## baddeleyite-type HfO2, complex of sulfur substituting for oxygen and fluorine at an interstitial site, charge 0, spin 1/2, on the O site with 3 Hf at a mean 2.08 Å, about C1 symmetry, nucleus: F with 3 Hf at 2.24 to 2.52 Å, 4 O at 2.38 to 2.55 Å and 1 S at 2.54 Å, part of the defect, 2.54 Å from the atom with the most spin
HSE06 results
remark: this charge is never the stable one; in a test radical the isotropic part was over 25% off the all-electron value
¹⁹F hyperfine A-tensor eigenvalue with the smallest absolute value: 1.18 MHz
principal value of A(¹⁹F) with the second-largest magnitude: 2.68 MHz
largest-magnitude principal value of the ¹⁹F hyperfine tensor: 73.8 MHz
core contribution to the ¹⁹F Fermi-contact hyperfine coupling: -14.7 MHz

## single tin adatom at an A-type step, with its square microfacet, on Hf(0001)
PBEsol results
step-foot site energy referenced to the terrace: -0.715 eV